Simulation summary

## Cu(111) (clean surface), reaction BuPO3H2 → O2P(OH)Bu* + H* (by O-H scission; BuPO3H2 = butylphosphonic acid), 1.48 nm² periodic slab, gas held at 10 Pa
transition-state theory on r2SCAN+rVV10 results
remark: this method missed its lab check on sticking probabilities
Arrhenius activation energy referenced to the adsorbed state at 250 °C: 0.46 eV
log10 of the prefactor of the reaction from the adsorbed state in s⁻¹ at 250 °C: 13.1
decadic logarithm of the rate coefficient in s⁻¹ for reaction out of the adsorbed state at 250 °C: 8.7
log10(k_rev/s⁻¹) at 250 °C: 3.6
decadic logarithm of the reaction probability per incident molecule at 250 °C: 0.0

## methylated amorphous SiO2 (a model of SiOCH), with 2.8 Si-CH3 and 1.4 OH per nm², reaction O-H* + SiMe2(C2H4CF3)(NMe2) → O-SiMe2(C2H4CF3)* + HNMe2 (SiMe2(C2H4CF3)(NMe2) = (dimethylamino)dimethyl(3,3,3-trifluoropropyl)silane), 1.45 nm² cell, gas at 10 Pa
transition-state theory on rev-vdW-DF2//r2SCAN+rVV10 results
remark: this method missed its lab check on sticking probabilities; one patch of a glass that a learned potential made; the slab may have a lower form
Arrhenius activation energy referenced to the adsorbed state at 250 °C: 0.55 eV
decadic logarithm of the rate coefficient in s⁻¹ for reaction out of the adsorbed state at 250 °C: 6.1
log10(k_rev/s⁻¹) at 250 °C: -0.3
decadic logarithm of the reaction probability per incident molecule at 250 °C: -5.2

## TiN(100) (clean surface), reaction MoOF4 → MoOF3* + F* at a full inhibitor layer of bis(dimethylamino)dimethylsilane (bound by SiMe2(NMe2)2 → SiC4H12N* + C2H6N*; 1.1 per nm²), 1.78 nm² periodic slab, gas held at 10 Pa
transition-state theory on r2SCAN+rVV10 results
remark: not checked against measurements; its electronic state is in doubt; with estimated vibrations
Arrhenius activation energy referenced to the adsorbed state at 400 °C: 1.30 eV
log10 of the prefactor of the reaction from the adsorbed state in s⁻¹ at 400 °C: 13.2
decadic logarithm of the rate coefficient in s⁻¹ for reaction out of the adsorbed state at 400 °C: 3.5
log10(k_rev/s⁻¹) at 400 °C: 4.8
log10 of the gross forward rate per site in s⁻¹ at 400 °C, not corrected for the reverse reaction: 3.4

## amorphous Al2O3 with 7.2 OH/nm², reaction [C6H6N]* + Ru(tmm)(CO)3 → [C6H6N]Ru(tmm)(CO)2* + CO (Ru(tmm)(CO)3 = tricarbonyl(trimethylenemethane)ruthenium) at a full inhibitor layer of aniline (bound by aniline + OH* → C6H6N* + H2O; 4.5 per nm²), less one molecule per cell,, 1.11 nm² periodic slab, gas held at 10 Pa
transition-state theory on r2SCAN+rVV10 results
remark: not checked against measurements; an unconfirmed saddle; one patch of a glass that a learned potential made; the slab has a lower form; with estimated vibrations
Arrhenius activation energy referenced to the adsorbed state at 250 °C: 1.71 eV
log10 of the prefactor of the reaction from the adsorbed state in s⁻¹ at 250 °C: 12.0
decadic logarithm of the rate coefficient in s⁻¹ for reaction out of the adsorbed state at 250 °C: -4.5
log10(k_rev/s⁻¹) at 250 °C: 9.4
decadic logarithm of the reaction probability per incident molecule at 250 °C: -18.1

## amorphous Si3N4 with 4.3×10¹⁴ cm⁻² NH2 and 4.3×10¹⁴ cm⁻² NH, reaction [C4H10O3Si]H* + HfCp(NMe2)3 → [C4H10O3Si]Hf(C5H5)(NMe2)2* + HNMe2 (HfCp(NMe2)3 = (cyclopentadienyl)tris(dimethylamido)hafnium) at a full inhibitor layer of butyltrihydroxysilane (bound by Si(nBu)(OH)3 + NH2* → SiC4H11O3* + NH3; 3.4 per nm²), 1.16 nm² periodic slab, gas held at 10 Pa
transition-state theory on r2SCAN+rVV10 results
remark: not checked against measurements; an unconfirmed saddle; its edge-sharing tetrahedra may be unusually reactive; one patch of a glass that a learned potential made; the slab has a lower form; with estimated vibrations
Arrhenius activation energy referenced to the adsorbed state at 250 °C: 0.62 eV
log10 of the prefactor of the reaction from the adsorbed state in s⁻¹ at 250 °C: 9.0
decadic logarithm of the rate coefficient in s⁻¹ for reaction out of the adsorbed state at 250 °C: 3.0
log10(k_rev/s⁻¹) at 250 °C: 8.8
decadic logarithm of the reaction probability per incident molecule at 250 °C: -10.2

## monoclinic ZrO2(-111), hydroxylated (4.5 bridging OH per nm²), reaction O-H* + Mo(NMe2)4 → O-Mo(NMe2)3* + HNMe2 (Mo(NMe2)4 = tetrakis(dimethylamido)molybdenum), 1.33 nm² periodic slab, gas held at 10 Pa
transition-state theory on HSE06-D3(BJ)//r2SCAN+rVV10 results
remark: r2SCAN+rVV10 missed its lab check on sticking probabilities; a lower path may exist; includes a rearrangement of the surface; its electronic state is in doubt
Arrhenius activation energy referenced to the adsorbed state at 250 °C: 0.62 eV
decadic logarithm of the rate coefficient in s⁻¹ for reaction out of the adsorbed state at 250 °C: 6.4

## amorphous HfO2 with 6.7 OH/nm², reaction [C4H9S]* + HfCp2Me2 → Me* + [C4H9S]Hf(C5H5)2Me (HfCp2Me2 = bis(cyclopentadienyl)dimethylhafnium) at a full inhibitor layer of butanethiol (bound by BuSH + OH* → C4H9S* + H2O; 3.3 per nm²), 1.19 nm² periodic slab, gas held at 10 Pa
transition-state theory on r2SCAN+rVV10 results
remark: not checked against measurements; an unconfirmed saddle; one patch of a glass that a learned potential made; with estimated vibrations
Arrhenius activation energy referenced to the adsorbed state at 250 °C: 1.26 eV
log10 of the prefactor of the reaction from the adsorbed state in s⁻¹ at 250 °C: 11.2
decadic logarithm of the rate coefficient in s⁻¹ for reaction out of the adsorbed state at 250 °C: -1.0
log10(k_rev/s⁻¹) at 250 °C: 10.5
decadic logarithm of the reaction probability per incident molecule at 250 °C: -13.0

## W(110) (clean surface), reaction Mo(NtBu)2(NMe2)2 → Mo(NtBu)2(NMe2)* + NMe2* (Mo(NtBu)2(NMe2)2 = bis(tert-butylimido)bis(dimethylamido)molybdenum) at a full inhibitor layer of bis(dimethylamino)dimethylsilane (bound by SiMe2(NMe2)2 → SiC4H12N* + C2H6N*; 1.3 per nm²), 1.48 nm² periodic slab, gas held at 10 Pa
transition-state theory on optB88-vdW//r2SCAN+rVV10 results
remark: not checked against measurements; the inhibitors move aside, over an unknown barrier; with estimated vibrations
Arrhenius activation energy referenced to the adsorbed state at 250 °C: 3.40 eV
decadic logarithm of the rate coefficient in s⁻¹ for reaction out of the adsorbed state at 250 °C: -23.5
decadic logarithm of the reaction probability per incident molecule at 250 °C: -34.8

## Ru(0001) (clean surface), reaction Hf(OtBu)4 → C16H35HfO4* + H* (by C-H scission; Hf(OtBu)4 = tetrakis(tert-butoxo)hafnium) at a full inhibitor layer of acetic acid (bound by AcOH → C2H3O2* + ½ H2; 7.6 per nm²), 1.57 nm² periodic slab, gas held at 10 Pa
transition-state theory on r2SCAN+rVV10 results
remark: not checked against measurements; from a constrained structure, not a true saddle; the inhibitors move aside, over an unknown barrier; with estimated vibrations
Arrhenius activation energy referenced to the adsorbed state at 250 °C: 4.33 eV
log10 of the prefactor of the reaction from the adsorbed state in s⁻¹ at 250 °C: 11.4
decadic logarithm of the rate coefficient in s⁻¹ for reaction out of the adsorbed state at 250 °C: -30.4
decadic logarithm of the reaction probability per incident molecule at 250 °C: -45.1